Calculated properties

a hydrogen-like model (on r2SCAN+rVV10's band mass) predicts that the point defect Si(Ga) in Ga2Te3 [C2221, orthorhombic] (remark: a hydrogen-like estimate) has an ionisation energy ΔE_D of the silicon donor of 0.03 eV and an energy separation between the deepest defect level and the nearest band edge of 0.03 eV.